Hf₂CTe (R3m, no. 160) | MVS | density of states N(E) averaged over approximately E_F ± 0.4 eV 0.164 states/eV per atom
TaNb2Si2 (P4/mbm) | r2SCAN meta-GGA | density of states N(E) averaged over approximately E_F ± 0.4 eV 0.508 states/eV per atom
PdCuIn₂Bi (P3m1, no. 156) | r2SCAN meta-GGA | density of states N(E) averaged over approximately E_F ± 0.4 eV 0.375 states/eV per atom
Ti6HfAl (P-3m1), 2 + 2 superlattice | HSE06 hybrid DFT | density of states N(E) averaged over approximately E_F ± 0.4 eV 0.604 states/eV per atom
IrGe (Pnma, no. 62) | vdW-DF-C09 | density of states N(E) averaged over approximately E_F ± 0.4 eV 0.513 states/eV per atom
W4BC (P2/c), 1 + 1 superlattice | MS2 | density of states N(E) averaged over approximately E_F ± 0.4 eV 0.436 states/eV per atom
ScInTe2 (P-6m2), 2 + 2 superlattice | optPBE-vdW | density of states N(E) averaged over approximately E_F ± 0.4 eV 0.350 states/eV per atom
TiCo₂Pt (P4/mmm, no. 123) | DFT-LDA | density of states N(E) averaged over approximately E_F ± 0.4 eV 0.989 states/eV per atom | largest atomic spin magnetic moment 0.000 Bohr magnetons